Simulation summary

Calculations on Pb2ZrNbO6 (space group R3m) with SevenNet-l3i5 (machine-learned potential) yield an elastic constant C44 of 38.64 GPa, a Poisson's ratio (Hill average) of 0.360, a longitudinal speed of sound in a polycrystal of 4.699 km/s, a transverse speed of sound in a polycrystal of 2.199 km/s and an elastic Debye temperature of 301.6 K.
Calculations on InGa5AlAs7 (space group R3m) with PET-OMat-S (machine-learned potential) yield an elastic constant C44 of 31.29 GPa, a Poisson's ratio (Hill average) of 0.248, a Vickers hardness (empirical estimate) of 5.283 GPa, a longitudinal speed of sound in a polycrystal of 4.618 km/s, a transverse speed of sound in a polycrystal of 2.673 km/s and an elastic Debye temperature of 303.8 K.
Calculations on Cu₂LaS₄Y (space group P3̄m1, No. 164) with PBEsol yield an elastic constant C44 of -1.45 GPa.
Calculations on MoNTa (space group P4/nmm, No. 129) with PET-OMAD-S (machine-learned potential) yield an elastic constant C44 of 143.0 GPa, a Poisson's ratio (Hill average) of 0.278, a longitudinal speed of sound in a polycrystal of 6.261 km/s, a transverse speed of sound in a polycrystal of 3.472 km/s and an elastic Debye temperature of 501.2 K.
With CHGNet 0.3.0 (machine-learned potential), we obtain for LaLuO₈V₂ (space group I4̄m2, No. 119) an elastic constant C44 of 25.65 GPa, a Poisson's ratio (Hill average) of 0.377, a longitudinal speed of sound in a polycrystal of 5.342 km/s, a transverse speed of sound in a polycrystal of 2.373 km/s and an elastic Debye temperature of 328.5 K.
With MACE-MPA-0 (machine-learned potential), we obtain for ScPtGa (space group P63/mmc) an elastic constant C44 of 31.05 GPa, a Poisson's ratio (Hill average) of 0.337, a longitudinal speed of sound in a polycrystal of 4.083 km/s, a transverse speed of sound in a polycrystal of 2.027 km/s and an elastic Debye temperature of 261.9 K.
Calculations on RuTa₂Ti₂ (space group I4/mmm, No. 139) with MACE-MPA-0 (machine-learned potential) yield an elastic constant C44 of 63.95 GPa, a Poisson's ratio (Hill average) of 0.328, a longitudinal speed of sound in a polycrystal of 4.466 km/s, a transverse speed of sound in a polycrystal of 2.261 km/s and an elastic Debye temperature of 295.4 K.
With PBEsol, we obtain for Au₃NbSe₄ (space group P4̄3m, No. 215) an elastic constant C44 of 14.41 GPa, a Poisson's ratio (Hill average) of 0.280, a longitudinal speed of sound in a polycrystal of 2.815 km/s, a transverse speed of sound in a polycrystal of 1.556 km/s and an elastic Debye temperature of 172.3 K.